Calculated properties

Formula  Symmetry  Case  Theory  Result
SrCaMg2Cu4  P4/mmm  2 + 2 superlattice  DFT (r2SCAN)  E_form 0.02 eV/atom
Cd2Ag2ScLaP4  No. 156  1:1 superlattice  hybrid DFT (HSE06)  CBM effective mass 0.46 m0
GaAlPt2NiTi  No. 25  1:1 superlattice  DFT (r2SCAN)  crystal density 11.58 g/cm³; average nearest-neighbor distance ⟨dNN⟩ 2.569 Å; a-axis length 3.873 Å; unit cell dimension b 3.913 Å; unit-cell parameter c 11.23 Å; avg. distance from Al to its 12 NNs 2.699 Å
PtPdTm2Sb2  No. 115  1:1 superlattice  MACE-MPA-0 (machine-learned potential)  volume 23.3 Å³/atom
Cs5KSbAs  P3m1  2 + 2 superlattice  DFT (PBEsol)  electronic density of states near the Fermi level (within about 0.4 eV) 0.504 states/eV per atom
Ir2Ru4Zr3Hf3  No. 51  2:2 superlattice  DFT (PBEsol)  E_form -0.74 eV/atom
LuYGe2  No. 57  2:2 superlattice  N12  volume 21.0 Å³/atom
HfVFeNi  P4mm  -  PET-OMat-S (machine-learned potential)  bulk elastic modulus 169 GPa